{"formula": "Q³ α-cristobalite SiO₂(101) surface (4.9 SiOH nm⁻²)", "case": "band of the O-H stretch of OH bonded to Hf (one mode per cell) at the reacting site after the step Hf-O-H* + ZnEt2 → Hf-O-ZnEt* + C2H6 (earlier: HfCl4 binds at O-H and loses Cl as HCl, then H2O replaces the grafted group's Cl with OH, releasing HCl (three times)), 1.6 nm² per periodic cell", "xc": "DFT-PBEsol", "remark": "not checked against measurements; another conformer than in r2SCAN+rVV10; the product may have lower forms; rough, from few k-points", "IR intensity per cell summed over both in-plane directions [km/mol]": 140}